Simulation summary

[LDA] boron monoselenide, two-dimensional structure, bilayer, parallel stacking, Se over B: electron affinity = 3.39 eV